Computed values

Within r²SCAN+U, CaFe2Si4O12 in C2 is found to have an elastic modulus c46 of 2.7 GPa. Pd3AgB in Pm-3m was studied in DFT (r2SCAN), where its 450 nm reflectance equals 60 %, its 550 nm reflectance equals 67 %, its 633 nm reflectance equals 66 % and its 650 nm reflectance equals 65 %. MgPd3Pt2 in P21/m, no. 11 was studied in DFT (r2SCAN), where its average volume per atom equals 15 Å3/atom. Co2Sn13 in P-1, no. 2 was studied in DFT (r2SCAN), where its number of electrons in occupied 3d states per Co atom equals 8.1, its occupied Co 3d band centre relative to E_F equals -1.79 eV, its number of electrons in occupied 5s states per Sn atom equals 1.5, its occupied Sn 5s band centre relative to E_F equals -7.12 eV, its number of electrons in occupied 5p states per Sn atom equals 2.5 and its occupied Sn 5p band centre relative to E_F equals -3.20 eV. MgZrSb in I4/mmm, no. 139 was studied in DFT (r2SCAN), where its DOS(E_F) equals 0.47 per eV per atom. Within DFT (r2SCAN), V4GaAl4 in I4/mmm, no. 139 is found to have an imaginary part of the interband dielectric function at 0.5 eV of 28, an imaginary part of the interband dielectric function at 0.75 eV of 26, an imaginary part of the interband dielectric function at 1 eV of 25, an imaginary part of the interband dielectric function at 1.25 eV of 22, an imaginary part of the interband dielectric function at 1.5 eV of 26 and an imaginary part of the interband dielectric function at 2 eV of 25. Within r²SCAN+rVV10, Rb2KPdO2 in Pnnm is found to have an enthalpy of formation of -1.0 eV atom⁻¹. Within DFT (r2SCAN), TlSbF4 in P21/c, no. 14 is found to have an elastic modulus c11 of 40.6 GPa, an elastic modulus c12 of 19.8 GPa, an elastic modulus c13 of 16.3 GPa, an elastic modulus c22 of 27.4 GPa, an elastic modulus c23 of 15.0 GPa and an elastic modulus c33 of 21.2 GPa. Within DFT (r2SCAN), LaAgZn3 in Cmcm, no. 63 is found to have a B_0 of 76 GPa. C6H16Cu2N2O12 in P-1 was studied in r²SCAN+rVV10 shifted to the HSE06 gap, where its refractive index for 589 nm light polarised at an angle of 53° to the a-axis equals 1.46, its RI at 589 nm (vibration direction 18° from b) equals 1.67 and its refractive index (589 nm, 28° from c) equals 1.80. Within r²SCAN+rVV10, PbInAlCl6 in P312 is found to have a hole effective mass in the ab plane of 1.2 m0 and a m_h* (∥ c) of 0.82 m0. Y2MgCo2 in C2/c was studied in DFT (r2SCAN), where its EFG tensor eigenvalue V_zz for Co equals -1.75 ×10²¹ V/m², its electric field gradient asymmetry η at the cobalt nucleus equals 0.69, its Co quadrupolar coupling constant C_Q (absolute value) equals 17.8 MHz and its frequency of the uppermost Co NQR line equals 3.61 MHz.